Calculated properties

## hexagonal WSi$_{2}$ (0001) surface [#181], 11.1 Å film
PBE results
work function Φ: 4.36 eV
measured: WSi2 (I4/mmm): work function 4.62 eV

## C49-TiSi$_{2}$ (100) surface, 8.9 Å film
RPBE results
work function Φ: 4.38 eV
measured: TiSi2 (Fddd): work function 4 eV (approximate mid-value of reported values)

## orthorhombic ScTiN$_{2}$ (010) surface [#59], 4.4 Å film
LDA results
work function Φ: 2.61 eV

## B2 MgAu (110) surface, 16.1 Å film
PBE+D3 results
work function Φ: 4.14 eV

## cubic MoCoSi (110) surface [#216], 3.9 Å film
PBE results
work function Φ: 4.59 eV

## InSn [C2/m], (010) surface, 5.1 Å film
WC results
work function Φ: 4.01 eV

## hexagonal WN (10$\bar{1}$0) surface [#186], 5.0 Å film
PBEsol results
work function Φ: 5.00 eV
measured: WN (phase not stated): work function 5 eV

## Mg$_{3}$Lu, slab model of the (111) surface, about 10 Å thick, with Y for the outermost Lu
LDA results
work function Φ: 3.65 eV